According to RPBE ΔSCF on r2SCAN+rVV10 geometries, a C atom (bonded to O and 2 C, and to Ru of the surface; C-O 1.39 Å, C-C 1.47 to 1.52 Å, C-surface Ru 2.19 Å) of intact adsorbed hexafluoroacetylacetone (enol) on bare (0001)-oriented ruthenium surface (0.99 nm⁻² coverage) (remark: not checked against measurements) has a core-level C 1s binding-energy shift (relative to C bonded to O and 2 C in gaseous Hhfac, 1.23, 1.43 and 1.54 Å from its heavy neighbours, after adding the adsorbate-free surface's work function) of -3.99 eV.

According to PBEsol ΔSCF on r2SCAN+rVV10 geometries, a C atom (bonded to H, 2 C and N; one of 2 alike) of intact adsorbed SiH3(NiPr2) on non-crystalline Al2O3 carrying 7.2 fluorine atoms per nm² of surface (0.90 nm⁻² coverage) (remark: not checked against measurements; one small patch, and a learned potential made the glass; the surface is metastable, as it has a lower form; a bond of the surface opens) has a core-level C 1s binding-energy shift (relative to C bonded to H, N and 2 C in gaseous SiH3(NiPr2)) of 0.88 eV.

According to r2SCAN ΔSCF on r2SCAN+rVV10 geometries, a C atom (in a molecule with no bond to the surface; bonded to H, 2 C and Ru; C-C 1.42 Å, C-Ru 2.22 Å; one of 6 alike) of intact adsorbed (benzene)(1,3-cyclohexadiene)ruthenium on amorphous SiO2 with a surface OH density of 4.1 nm⁻² (0.69 nm⁻² coverage) (remark: not checked against measurements; one small patch, and a learned potential made the glass; the surface is metastable, as it has a lower form) has a core-level C 1s binding-energy shift (relative to C bonded to H, 2 C and Ru in gaseous Ru(C6H6)(chd), 1.42, 1.42 and 2.21 Å from its heavy neighbours) of -0.08 eV, an initial-state part of the C 1s shift (relative to C bonded to H, 2 C and Ru in gaseous Ru(C6H6)(chd), 1.42, 1.42 and 2.21 Å from its heavy neighbours) of 0.66 eV and a final-state (screening) part of the C 1s shift (relative to C bonded to H, 2 C and Ru in gaseous Ru(C6H6)(chd), 1.42, 1.42 and 2.21 Å from its heavy neighbours) of -0.74 eV.

According to PBEsol ΔSCF on r2SCAN+rVV10 geometries, a C atom (bonded to H, 2 C and Co; one of 5 alike) of intact adsorbed CoCp(CO)2 on Ir(111), with a quarter layer of O in fcc hollows (2×2) (coverage 0.98 per nm²) (remark: not checked against measurements; partly dissociated, with a bond stretched by over 18%; at best metastable, as a reacted form is lower; a bond of the surface opens) has a core-level C 1s binding-energy shift (relative to C bonded to H, 2 C and Co in gaseous CoCp(CO)2, after adding the adsorbate-free surface's work function) of -1.31 eV.

According to RPBE ΔSCF on r2SCAN+rVV10 geometries, a C atom (bonded to H, 2 C and Hf; one of 10 alike) of intact adsorbed HfCp2Me2 on Mo(110) with one threefold-site O atom per two top-layer Mo atoms (2×1 periodicity) (0.89 nm⁻² coverage) (remark: not checked against measurements; at best metastable, as a reacted form is lower; the hole is probably overscreened in this small cell; a charge-transfer final state, so the main line may lie higher) has a core-level C 1s binding-energy shift (relative to C bonded to H, 2 C and Hf in gaseous HfCp2Me2, after adding the adsorbate-free surface's work function) of 0.18 eV.

At the PBEsol ΔSCF on r2SCAN+rVV10 geometries level, a C atom (in CO; bonded to O, and to 2 Ru and Al of the surface) of reacted Cr(CO)6 (split into C5CrO5 (on Al and Ru) and CO (on Al and Ru)) on bare RuAl(110) (coverage 1.00 per nm²) (remark: not checked against measurements; other products may be lower) shows a C 1s CLS with the bare substrate's work function added, vs. gaseous Cr(CO)6 (C site bonded to O and Cr) of -3.16 eV.

At the r2SCAN ΔSCF on r2SCAN+rVV10 geometries level, a C atom (in C5H9N2, which has no bond to the surface; bonded to H and 2 N) of reacted 1,3-dimethylimidazol-2-ylidene (turned into C5H9N2 (with H from the slab, with no bond to the surface)) on (OH + H)/Si(100)-(2×1) (one pair per dimer, all OH on one side of the row) (0.85 nm⁻² coverage) (remark: not checked against measurements; other products may be lower; less sure, as electrons probably drifted into a level that the hole pulls down) shows a core-level C 1s binding-energy shift (relative to C bonded to 2 N in gaseous IMe) of 1.87 eV and a final-state (screening) part of the C 1s shift (relative to C bonded to 2 N in gaseous IMe) of -1.21 eV.

According to HSE06 ΔSCF on r2SCAN+rVV10 geometries, a C atom (in C2H7N, which has no bond to the surface; bonded to 3 H and N; one of 2 alike) of reacted Zr(NMe2)4 (split into C6H18N3Zr (on Hf and O) and C2H7N (with H from the slab, with no bond to the surface)) on hydroxylated monoclinic HfO2 (-111) facet with 2.3 terminal OH and 2.3 μ-OH groups per nm² (0.76 nm⁻² coverage) (remark: not checked against measurements; other products may be lower) has a binding-energy shift of the C 1s photoelectron peak relative to the C site bonded to 3 H and N in the gas-phase TDMAZ precursor of -0.20 eV.